Simulation summary

half-Heusler MnRhSb, In dopant on a Sb site (In_Sb), site fraction 1/8; PET-OMat-S (machine-learned potential); ΔE_sub: 0.8 eV
Ru2Al3 (space group I4/mmm), Co substituting for Ru, 1 in 10; PBEsol; ΔE_sub: 0.4 eV
FeCo2PtNi4 (space group Pmmm), Zn substituting for Fe, 1 in 4; SevenNet-0 (machine-learned potential); ΔE_sub: -0.3 eV
yttrium palladium zinc silicide Y2Pd3ZnSi4 (space group P-4m2, no. 115), Fe dopant on a Pd site (Fe_Pd) (5-fold site), site fraction 1/12; PBEsol; ΔE_sub: 0.4 eV
CrCuAl (space group P4/nmm), Cd substituting for Al, 1 in 8; optB86b-vdW (remark: doubtful: it includes the strain energy of another functional's geometry); ΔE_sub: 1.5 eV
Pd-Au-Sn compound Pd8AuSn2 (space group P-1, no. 2), In dopant on a Sn site (In_Sn), site fraction 1/6; PBEsol; ΔE_sub: 0.2 eV
calcium aluminum oxide Ca2Al2O5 (space group Ima2, no. 46), Se dopant on an O site (Se_O) (site 3 of 3), site fraction 1/20; OFR2 (remark: doubtful: it includes the strain energy of another functional's geometry); ΔE_sub: 4.5 eV
thortveitite-type In2Si2O7, Bi dopant on an In site (Bi_In), site fraction 1/6; PBEsol; ΔE_sub: 0.9 eV
U3Fe2NiAl3 (space group P-62m), Zn substituting for Al, 1 in 9; r2SCAN (remark: doubtful: it includes the strain energy of another functional's geometry); ΔE_sub: 0.6 eV
Sr-Pd-Bi compound SrPd2Bi (space group R-3m, no. 166), Mg dopant on a Bi site (Mg_Bi), site fraction 1/8; PET-OMat-S (machine-learned potential); ΔE_sub: -0.1 eV
CaY2ZrO6 (space group R3), La substituting for Y (site 2 of 2), 1 in 8; PBEsol; ΔE_sub: 0.4 eV
hafnium zirconium niobium nitride HfZrNb2N4 (space group P-6m2, no. 187), C dopant on a N site (C_N) (next to 3 Nb and 3 Zr), site fraction 1/16; r2SCAN; ΔE_sub: 1.4 eV